At the r²SCAN level, N on O's site next to a vacancy of O in monoclinic HfO2 in P21/c (charge -1, on the O site with 4 Hf at 2.14 to 2.25 Å) (remark: such values missed their lab check) shows an initial-state O 1s binding-energy shift from the perfect crystal (one atom 2.8 Å from the defect's centre, the lower in value of 2 sorts there) of -0.39 eV, an initial-state O 1s binding-energy shift from the perfect crystal (one atom 2.8 Å from the defect's centre, the higher in value of 2 sorts there) of -0.17 eV, an initial-state O 1s binding-energy shift from the perfect crystal (one atom 2.9 Å from the defect's centre) of -0.14 eV, an initial-state O 1s binding-energy shift from the perfect crystal (one atom 3.0 Å from the defect's centre, the lower in value of 2 sorts there) of -0.22 eV, an initial-state O 1s binding-energy shift from the perfect crystal (one atom 3.0 Å from the defect's centre, the higher in value of 2 sorts there) of -0.07 eV and an initial-state O 1s binding-energy shift from the perfect crystal (one atom 3.1 Å from the defect's centre) of -0.25 eV.
At the r²SCAN level, F replacing O (F_O) in alpha-quartz SiO2 in P3221, trigonal (net charge -1 e) (remark: such values missed their lab check) shows an initial-state O 1s binding-energy shift from the perfect crystal (one atom 3.2 Å from the defect's centre) of -1.02 eV, an initial-state O 1s binding-energy shift from the perfect crystal (one atom 3.3 Å from the defect's centre) of -1.08 eV and an initial-state O 1s binding-energy shift from the perfect crystal (one atom 3.5 Å from the defect's centre) of -0.85 eV.
At the r²SCAN level, Mg on Al's site in alpha-Al2O3 in R-3c (charge -1) (remark: such values missed their lab check) shows an initial-state O 1s binding-energy shift from the perfect crystal (mean over 3 atoms 1.9 Å from the defect's centre) of -0.99 eV, an initial-state O 1s binding-energy shift from the perfect crystal (mean over 3 atoms 2.1 Å from the defect's centre) of -0.90 eV and an initial-state O 1s binding-energy shift from the perfect crystal (mean over 2 atoms 3.2 Å from the defect's centre) of -0.39 eV.